Computed values

r2SCAN+rVV10 gives the reaction toluidine → C7H8N* + H* (by N-H scission, opening one of the surface's Si-O bonds; toluidine = p-toluidine) on amorphous SiO₂ surface bearing 4.1 OH groups per nm² (surface cell area 1.45 nm²) (remark: one patch of a glass that a learned potential made; the slab has a lower form) a d_TS(H–O) of the bond formed in the reaction of 1.22 angstrom, a d_TS(N–Si) of the bond formed in the reaction of 1.84 angstrom, a d_TS(N–H) of the bond cleaved in the reaction of 1.25 angstrom, a d_TS(O–Si) of the bond cleaved in the reaction of 2.24 angstrom and a lower bound on the saddle-point imaginary frequency of 901 1/cm.
HSE06-D3(BJ)//r2SCAN+rVV10 with a CCSD(T) cluster correction gives the etch step (*Si)(*SiF)2SiF + MeOH(g) → (*Si)(*SiF)2Si(OCH3) + HF(g) (MeOH replacing F) on Si(110):F (1 F per top Si) (cell area 1.25 nm²) (remark: not checked against measurements) a reactant adsorption energy (negative if bound) of -0.46 eV, a reaction energy from separated reactants to separated products of 0.05 eV, a final-state energy relative to the separated reactants (products still adsorbed) of 0.23 eV and an E_des of the gaseous product of -0.18 eV.
ωB97M-V//r2SCAN+rVV10 gives Hf(NMe2)4 adsorbed on a free monolayer of WS2 (molecular adsorption, coverage 0.72 nm⁻²) (remark: not checked against measurements) a ΔE_ads (negative means binding) of -0.87 eV.
HSE06 predicts that interstitial H in monoclinic ordered Hf₀.₅Zr₀.₅O₂ in No. 7 (polar orthorhombic phase, Hf and Zr in alternate (001) planes, charge 0, spin 1/2, about C1 symmetry, nucleus: Zr with 7 O at 2.05 to 2.25 Å, 3.53 Å from the atom with the most spin) (remark: hardly checked against measurements for such a metal; this charge is never the stable one; much of the isotropic part may be the PAW potential's error; the isotropic part is numerically unsure by about 3 MHz; the orbital term is left out, and may be large; the isotropic part lacks core polarization) has a zirconium-91 principal hyperfine coupling (smallest in magnitude) of -10.4 MHz, an A(⁹¹Zr) principal value (middle in magnitude) of -12.5 MHz and a ⁹¹Zr hyperfine interaction tensor eigenvalue of greatest magnitude of -14.3 MHz.
harmonic transition-state theory on RPBE//rev-vdW-DF2 predicts that the dissociation of adsorbed HCOOH into adsorbed HCOO and H on O-precovered Mo(110) (6.2 O atoms per nm²) (supercell area of 1.12 nm²) (remark: the layer rearranges into a higher form than its reference, and a lower one may exist; the barrier may be too high, as the path starts above the reactants' lowest state) has a decadic logarithm of the forward rate coefficient in s⁻¹ at 200 °C of 13.0, a decadic logarithm of the forward rate coefficient in s⁻¹ at 300 °C of 13.1 and a decadic logarithm of the forward rate coefficient in s⁻¹ at 400 °C of 13.1.
PBEsol gives Ag-vacancy-assisted migration of Ag-site Co in fcc Ag (path: the lowest for long-range travel) (remark: a rival form or path lies close; this method missed its lab check) an activation volume for migration (positive when the barrier increases with pressure) of 3.6 Å^3, a dE_m/dε for in-plane biaxial strain, (111) plane (ε > 0 in tension, min. over orientations) of -39 meV/%, a dE_m/dε for in-plane biaxial strain, (111) plane (ε > 0 in tension, max. over orientations) of -21 meV/%, a smallest signed change in migration barrier per unit tensile strain over all orientations, uniaxial stress along [100] of -56 meV/% and a largest (most positive) strain coefficient of the migration energy among orientations, under uniaxial tension along [100] of 22 meV/%.
PBEsol ΔSCF on r2SCAN+rVV10 geometries predicts that a C atom (bonded to H, 2 C and Pt, and to Zn of the surface) of intact adsorbed Pt(MeCp)Me3 on bare non-crystalline InGaZnO₄ (0.86 nm⁻² coverage) (remark: not checked against measurements; one small patch, and a learned potential made the glass) has a core-level C 1s binding-energy shift (relative to C bonded to H, 2 C and Pt in gaseous Pt(MeCp)Me3, 1.41, 1.43 and 2.33 Å from its heavy neighbours) of 0.44 eV.
r2SCAN+rVV10//rev-vdW-DF2 predicts that the reaction Al(CH3CH(CH2)CH3)2(EtCp)* → Al(CH3CH(CH2)CH3)(EtCp)* + CH3CH(CH2)CH3* on Al/Ni-terminated NiAl(110) (remark: this method puts whole depositions too far uphill) has a reaction energy at infinite separation of the adsorbed species of -0.43 eV.
a collision-limit estimate on r2SCAN-D4//PBE0-D3(BJ) gives the gas-phase reaction ZrCl3(NC4H8) → ZrCl3 + NC4H8 (NC4H8: pyrrolidino) (remark: not checked against measurements) an upper limit of log10 k∞ (k∞ in s⁻¹) at 200 °C of -20.0, an upper limit of log10 k∞ (k∞ in s⁻¹) at 300 °C of -13.2 and an upper limit of log10 k∞ (k∞ in s⁻¹) at 400 °C of -8.4.
r²SCAN gives a Zn atom (bonded to 4 O; 2.64 Å from the defect) at an O vacancy holding two H (charge +2; as one H on metal and a hydroxyl; the missing O was bonded to 4 Zn; nearest metals Zn at 2.0 Å, Zn at 2.3 Å, Zn at 2.3 Å, Zn at 2.3 Å and Zn at 3.5 Å) in amorphous In-Ga-Zn oxide (In:Ga:Zn = 1:1:4) (remark: such values missed their lab check; a learned potential made the glass) a ⁶⁷Zn C_Q of 24.9 MHz and an electric-field-gradient (EFG) asymmetry η of 0.23.
HSE06 + Boltzmann transport with a constant mean free path gives tetragonal La₃Ga₄Cl in No. 140 (structure optimized with r2SCAN) (remark: the same calculation in r2SCAN missed its lab check; the mean Hall coefficient's sign depends on the scattering that is assumed) an ordinary R_H (B ∥ a, B → 0, 295 K) of -8.99 ×10⁻¹⁰ m³/C, a normal Hall coefficient at 295 K in a weak magnetic field parallel to c (negative for n-type conduction) of 6.38 ×10⁻¹⁰ m³/C and a directionally averaged low-field Hall coefficient R_0 at T = 295 K of -3.87 ×10⁻¹⁰ m³/C.
r2SCAN-D4/SMD//B3LYP-D4 predicts that the aqueous-phase reaction SiH₂(OH)-Si(SiH₃)(GeH₃)₂ + F⁻ (Si–Si cleavage, SiGe cluster model) (microsolvated by 3 extra waters, 1 mol/L etchant, associative route) (remark: this method missed its lab check) has a maximum Gibbs energy rise from the reactants or any minimum to a later transition state at 25 °C of 48.5 kJ mol⁻¹ and a per-bond log10 TST rate (rate in s⁻¹) for 1 M etchant at T = 25 °C of 4.3.
r²SCAN gives hexagonal Ba₅Al₅Sn in No. 187 (structure optimized with r2SCAN) an average Fermi velocity of 5.13 ×10⁵ m/s.
ωB97M-V//ωB97X-D3(BJ) predicts that the gas-phase reaction GeH₂I₂⁻ → GeHI₂ + H⁻ (remark: not checked against measurements) has an energy of dissociation at 0 K of 4.04 eV.
r2SCAN+rVV10 predicts that one Pb atom on free-standing monolayer h-BN with a single B vacancy whose 3 rim atoms are replaced by O (at the transition state for passing through) has a r_min(Pb–B) of 2.48 angstrom and a deformation energy, E_def, of the 2D sheet of 8.58 eV.
HSE06 gives a substitutional F atom in cubic C in No. 227 a FWHM at 300 K of the luminescence from hole capture by a centre of charge -1 of 0.25 eV.